compound, space group, system, method, remark, result
baddeleyite (ZrO2), -, "N_O-H_i complex, charge +2, at a 3-fold site of O, C1 symmetry, atom: the defect's H, with 1 N as neighbours", DFT-r2SCAN, -, H···O distance to the nearest acceptor that the N–H bond points toward 2.15 Å; R(N···O) to the nearest acceptor faced by the N–H group 2.68 Å; ∠N–H···O (nearest acceptor faced by N–H) 110 degrees
Mo5Ge3C, "P63/mcm, #193", DFT-r2SCAN optimised crystal structure, r²SCAN with spin–orbit coupling, -, "resistivity–mean free path product for transport along a, constant-λ approximation 23.8 ×10⁻¹⁶ Ω m²; product of bulk resistivity and electron mean free path for current along c, with constant mean free path 9.28 ×10⁻¹⁶ Ω m²; ratio λ/⟨σ⟩ of mean free path to direction-averaged conductivity (constant λ) 15.6 ×10⁻¹⁶ Ω m²"
"CoSi2(111) (bare, Si-Co-Si termination)", -, "Ta atom (bonded to 5 Cl, and to Co and 3 Si of the surface) of intact adsorbed TaCl5, adsorbed at a surface density of 0.91 × 10¹⁴ per cm²", r²SCAN on r²SCAN+rVV10 geometries, "at best metastable, as a reacted form is lower", "initial-state Bader charge of Ta (no core hole) 2.17 e; Bader charge on Ta in the core-hole state, including the charge of the hole 1.65 e; Bader electrons gained by the adsorbate upon core-hole creation (overestimates the charge transfer) 1.24"
gaseous Hf(OiPr)4, -, -, PBE0-D3(BJ), -, permanent dipole moment 0.28 D; HOMO energy level -7.36 eV; calculated HOMO–LUMO gap 7.09 eV; E_ZPVE 1026.5 kJ/mol; S°(298 K) 736 J/(mol K); strongest IR band position (harmonic) 1211 cm-1
clean (110) surface of molybdenum, -, "N atom (bonded to 2 C and Sn, and to Mo of the surface; one of 2 alike) of intact adsorbed Sn(NMe2)4, adsorbed at a surface density of 0.89 × 10¹⁴ per cm²", r²SCAN ΔSCF on r²SCAN+rVV10 geometries, "not checked against measurements; at best metastable, as a reacted form is lower", "work-function-corrected N 1s binding energy shift (adsorbate-free surface Φ added) from N bonded to 2 C and Sn in tetrakis(dimethylamido)tin(IV) vapour -0.70 eV; N 1s core-level shift in the initial-state approximation, referenced to N with 2 C and one Sn as bonded neighbors in gaseous Sn[N(CH3)2]4, with the pre-adsorption work function added 1.71 eV; final-state (screening) part of the N 1s shift (relative to N bonded to 2 C and Sn in gaseous Sn(NMe2)4, after adding the adsorbate-free surface's work function) -2.41 eV"
gas-phase dissociative electron attachment e⁻ + TeMe(vinyl) → TeMe⁻ + C2H3, -, -, r²SCAN-D4//ωB97X-D3(BJ), not checked against measurements, thermochemical reaction threshold ΔE(0 K) 0.87 eV
bare MgO(100), -, "etch step *Mg + *OH + HCl(g) → *Mg-Cl + H2O(g) (HCl turning OH into H2O; once the site has reacted with 1 HCl), 1.41 nm² cell", r²SCAN+rVV10, charges from the smooth valence density, Bader charge of the reacting O atom at the transition state -1.46 e; Bader charge of the reacting Cl atom at the transition state -0.68 e; Bader charge of the reacting H atom at the transition state 0.51 e
"SiCl2 adsorbed on Ru(0001), with a full layer of H in fcc hollows", -, "coverage 0.99 per nm², intact", r²SCAN+rVV10, a lower site may have been missed; a bond of the surface opens, shortest Si-Ru bond length between adsorbate and surface 2.32 Å; shortest Si-H bond length between adsorbate and surface 1.69 Å; largest Si-Cl bond length change upon adsorption -0.011 Å
ReAl12, "Im-3, #204", DFT-r2SCAN optimised crystal structure, r²SCAN with spin–orbit coupling, -, ρ₀λ figure of merit in the constant-mean-free-path approximation 23.5 ×10⁻¹⁶ Ω m²
AlN, -, "C_N, charge-neutral, 1 unpaired spin", DFT-HSE06, "from a small supercell, whose images affect the defect strongly", d_NN(C–Al) 1.93 Å; radial force constant of the shortest C–Al pair 10.4 eV/Å²; interatomic distance r(C–Al) to the 2nd through 3rd closest Al atoms 1.95 Å; radial force constant k_r between C and each of the 2nd to 3rd closest neighbouring Al atoms 8.6 eV/Å²; C–Al distance (4th nearest Al atom) 1.99 Å; C–Al stretching force constant for the 4th nearest Al atom 5.4 eV/Å²
"dried amorphous SiO2, with strained, exposed Si and 1.4 free OH per nm²", -, "C atom (in C5HF6O2; bonded to O and 2 C; one of 2 alike) of reacted hexafluoroacetylacetone (enol) (split into C5HF6O2 (on Si) and H (on O)), coverage 0.69 per nm²", r²SCAN ΔSCF on r²SCAN+rVV10 geometries, "its lab check passed, but had no case like this; one small patch, and a learned potential made the glass; the surface is metastable, as it has a lower form; other products may be lower", "E_B(C 1s) (adsorbate-free surface E_vac = 0, calibrated to one experimental line) 293.79 eV"
the gas-phase dissociative electron attachment e⁻ + Sc(SiH3)Cl2 → Sc(SiH3)Cl + Cl⁻, -, -, ωB97M-V//ωB97X-D3(BJ), "not checked against measurements; unsure, as CCSD(T) disagrees", thermochemical reaction threshold ΔE(0 K) 1.53 eV